Simulation summary

1. In2SSeTe in Cm, sheet, 1 layer: rVV10 (remark: doubtful) electron work function 5.06 eV
2. Ca$_{2}$YZn$_{3}$ (110) in P4/mmm, #123, 10.1 Å thick film: r²SCAN+SOC electron work function 3.26 eV
3. UFeAs$_{2}$ (100) in P4/nmm, #129, 3.9 Å thick film: r2SCAN (remark: doubtful) electron work function 4.58 eV
4. TiVO4 in I41md, (100) surface, 9.7 Å film: r2SCAN electron work function 5.57 eV
5. La$_{2}$BiTe (101) in I4$_{1}$/amd, #141, 11.6 Å thick film: HISS electron work function 3.22 eV
6. TaO (110) in Pm$\bar{3}$m, #221, 12.8 Å thick film: PBEsol electron work function 3.54 eV
7. Ti$_{4}$NbGa$_{3}$ (100) in I4/mmm, #139, 6.5 Å thick film: PBEsol electron work function 4.50 eV
8. Sr2Pd4As3 in I-4m2, (100) surface, 4.3 Å film: SCAN+rVV10 electron work function 3.87 eV
9. In (10$\bar{1}$1) in P6$_{3}$/m, #176, 8.2 Å thick film: BLYP electron work function 3.41 eV; vs expt.: In (tetragonal, In type, I4/mmm): work function = 4.08 eV
10. TaTe$_{3}$ in P2$_{1}$/m, #11, 2D sheet, layer number N = 1: optB86b-vdW electron work function 4.57 eV
11. CaMn$_{2}$Sb$_{2}$ (11$\bar{2}$0) in P$\bar{3}$m1, #164, 8.3 Å thick film: LDA (remark: not the ground state) electron work function 3.90 eV
12. TaNi2Ga in Fm-3m, (110) surface, 8.4 Å film: r²SCAN+rVV10 electron work function 4.63 eV
13. PdAu$_{8}$, (110)-oriented film, roughly 12 Å in thickness, a {100} face of the cubic parent, outermost gold substituted with copper: r2SCAN electron work function 4.26 eV
14. Mg$_{5}$Rh$_{6}$Si (010) in Cmmm, #65, 19.3 Å thick film: SOGGA electron work function 4.15 eV
15. HfZr3N2 in Amm2, (010) surface, 7.6 Å film: r2SCAN electron work function 3.33 eV
16. ZrRuCoGa (110) in F$\bar{4}$3m, #216, 6.5 Å thick film: r2SCAN electron work function 4.19 eV
17. TiAgIn (100) in C2/m, #12, 21.4 Å thick film: r2SCAN electron work function 4.09 eV
18. UBC (100) in Cmcm, #63, 7.2 Å thick film: PBEsol+SOC electron work function 3.49 eV
19. La$_{4}$BBrCl$_{4}$ (010) in C2/m, #12, 8.2 Å thick film: r2SCAN electron work function 2.16 eV
20. PtAl$_{2}$, (311)-oriented film, ~7 Å thick, outermost Al replaced by Ni: SOGGA electron work function 4.21 eV
21. TaPt$_{2}$, (001)-oriented film, ~10 Å thick, outermost Pt replaced by Ni: PBEsol electron work function 4.62 eV
22. α2-Ti$_{3}$Al (10$\bar{1}$1), 16.8 Å thick film: r²SCAN+D3(BJ)-ATM electron work function 3.99 eV
23. WPd$_{4}$, (001)-oriented film, ~8 Å thick, outermost Pd replaced by Ag: r2SCAN electron work function 4.41 eV
24. LuPb$_{2}$ (101) in I4/mmm, #139, 10.9 Å thick film: PBEsol electron work function 3.80 eV